First-principles data

## Al2Ta5TiC4 (P-3m1, No. 164)
DFT (r2SCAN) results
density of states within about 0.4 eV of the Fermi level: 0.232 states/eV per atom

## ZnPdBaSb2 (Cmme, No. 67), lead at the antimony position (Pb(Sb)) (4-fold site), 1 in 12
DFT (PBEsol) results
density of states within about 0.4 eV of the Fermi level: 0.289 states/eV per atom